Calculated properties

Calculations on PtBi5 in Cm with r²SCAN+rVV10 yield a per-atom electron population of the occupied Pt(5d) states of 9.0, an occupied Pt 5d band centre relative to EF of -3.58 eV, a per-atom electron population of the occupied Bi(6s) states of 1.9, an occupied Bi 6s band centre relative to EF of -10.92 eV, a per-atom electron population of the occupied Bi(6p) states of 3.1 and an occupied Bi 6p band centre relative to EF of -2.92 eV.

Calculations on Sc3CuAl3Sn2 in P-62m with r²SCAN yield a per-atom electron population of the occupied Sc(3d) states of 1.9, an occupied Sc 3d band centre relative to EF of -1.94 eV, a per-atom electron population of the occupied Cu(3d) states of 9.7, an occupied Cu 3d band centre relative to EF of -4.04 eV, a per-atom electron population of the occupied Al(3p) states of 2.4 and an occupied Al 3p band centre relative to EF of -3.66 eV.

With r²SCAN, we obtain for SrCdAsF in P4/nmm a per-atom electron population of the occupied F(2p) states of 5.8 and a mean energy of the filled fluorine 2p states measured from the valence band edge of -6.04 eV.

With r²SCAN, we obtain for KGaAsH in P3m1 a per-atom electron population of the occupied K(3p) states of 6.0, a mean energy of the filled potassium 3p states measured from the valence band edge of -14.06 eV, a per-atom electron population of the occupied Ga(4s) states of 1.0, a mean energy of the filled gallium 4s states measured from the valence band edge of -6.84 eV, a per-atom electron population of the occupied Ga(4p) states of 2.0 and a per-atom electron population of the occupied As(4s) states of 1.5.

Calculations on ZrNbSi in I4/mmm with r²SCAN yield a per-atom electron population of the occupied Zr(4d) states of 3.1, an occupied Zr 4d band centre relative to EF of -1.84 eV, a per-atom electron population of the occupied Nb(4d) states of 4.3, an occupied Nb 4d band centre relative to EF of -2.16 eV, a per-atom electron population of the occupied Si(3p) states of 3.0 and an occupied Si 3p band centre relative to EF of -2.86 eV.

Calculations on Ba2Ir5B4 in Fmmm with r²SCAN yield a per-atom electron population of the occupied Ba(5p) states of 5.9, an occupied Ba 5p band centre relative to EF of -12.84 eV, a per-atom electron population of the occupied Ir(5d) states of 7.9, an occupied Ir 5d band centre relative to EF of -3.10 eV, a per-atom electron population of the occupied B(2p) states of 2.6 and an occupied B 2p band centre relative to EF of -4.05 eV.

Calculations on Sc4Sb2AsTe in P2/m with r²SCAN yield a per-atom electron population of the occupied As(4s) states of 1.6, an occupied As 4s band centre relative to EF of -11.32 eV, a per-atom electron population of the occupied As(4p) states of 4.2, an occupied As 4p band centre relative to EF of -3.17 eV, a per-atom electron population of the occupied Te(5s) states of 1.7 and an occupied Te 5s band centre relative to EF of -12.76 eV.

Calculations on MnTiO3 in R-3c with r²SCAN+U yield a per-atom electron population of the occupied Mn(3d) states of 5.2, a mean energy of the filled manganese 3d states measured from the valence band edge of -2.18 eV, a per-atom electron population of the occupied Ti(3d) states of 1.9, a mean energy of the filled titanium 3d states measured from the valence band edge of -3.94 eV, a per-atom electron population of the occupied O(2p) states of 5.0 and a mean energy of the filled oxygen 2p states measured from the valence band edge of -3.07 eV.